Simulation summary

[HSE06 on r2SCAN geometries] amorphous InGaZnO4 of low density (5.53 g/cm³), O atom (bonded to 2 In, 1 Ga and 1 Zn at 2.00 to 2.16 Å), defect-free, quenched sample 6 (remark: such values missed their lab check; a learned potential made the glass): nuclear quadrupole coupling constant C_Q of ¹⁷O = -3.18 MHz
[RPA+rSE@PBEsol//r2SCAN+rVV10] HCl adsorbed on Si0.5Ge0.5(100) with OH on the Si and H on the Ge of each dimer, on alternate sides of the row, molecular adsorption, coverage 0.82 nm⁻² (remark: not checked against measurements; one random arrangement of the alloy): E_ads (negative for stable adsorption) = -0.44 eV
[scalar-relativistic MP2] an isolated pair of neutral Br and Tc atoms, lowest electronic state found, relative to the separate atoms (remark: not checked against measurements; less sure, as one determinant describes the pair poorly): interaction energy at a separation of 2.2 Å = -2.779 eV
[r2SCAN+rVV10] free-standing Hf0.5Zr0.5O2 slab (parent phase: antipolar orthorhombic Pbca, orientation: (011), cation layers: 5), indices in the a, b, c = 10.0, 5.2, 5.1 Å setting, Hf/Zr alternating plane by plane, adsorbate-free (remark: not checked against measurements; it may have no barrier to the lower form; only metastable): mean bond length in cation plane 1 from the higher-E_vac surface = 2.040 Å, mean bond length in cation plane 2 from the higher-E_vac surface = 2.147 Å, mean bond length in cation plane 3 from the higher-E_vac surface = 2.162 Å, mean bond length in cation plane 4 from the higher-E_vac surface = 2.152 Å, mean bond length in cation plane 5 from the higher-E_vac surface = 2.054 Å
[r2SCAN+rVV10] hydroxylated α-cristobalite SiO2(101) (single silanols, 4.9 OH/nm²), gain peak (mostly the antisymmetric C-H stretch of CH3 bonded to N) in the infrared difference spectrum (after less before, reacting groups only, field normal to the surface, 20 cm-1 line width) of the step O-Hf(C5H5)(NMe2)2* → O-HfH(C5H5)(NMe2)* + MeN=CH2 (earlier: HfCp(NMe2)3 binds at O-H and loses NMe2 as HNMe2), simulation cell of 1.6 nm² (remark: not checked against measurements; the product may have lower forms): IR intensity gain per cell, expressed as a single line of equal peak height = 5.0 km/mol
[RPBE-D3//r2SCAN+rVV10] ZnEt2 adsorbed on bare rutile TiO2(110), coverage 0.87 per nm², reacted: split into ZnC2H5 (on O) and C2H5 (on Ti), 1 Zn-C bond opened (remark: not checked against measurements; depends on the slab's thickness; other products may be lower): reactive chemisorption energy, gas-phase reference (negative = exothermic) = -1.11 eV
[harmonic transition-state theory on optB88-vdW//rev-vdW-DF2] CH3CH2NHCH3(ads) → CH3NHCH2CH2(ads) + H(ads) on the Ni(111) surface (remark: the same calculation in rev-vdW-DF2 missed its lab check on barriers): log10 k_fwd (s⁻¹) at 200 °C = 5.5, log10 k_fwd (s⁻¹) at 300 °C = 6.7, log10 k_fwd (s⁻¹) at 400 °C = 7.6, log₁₀(k_−1/s⁻¹), reverse step, per site with θ = 1 for each reacting adsorbate, T = 300 °C = 7.5, reactive sticking coefficient at 300 °C (log10) = -0.3
[rev-vdW-DF2] the reaction Al(CH3)2* → Al(CH3)* + CH3* on Al-terminated θ-CuAl2(001): stretched Al-C bond length in the TS geometry (bond breaking) = 2.68 Å, magnitude of the TS imaginary frequency with the slab atoms held fixed = 70 cm⁻¹, ZPE(TS) − ZPE(reactant state) = -0.01 eV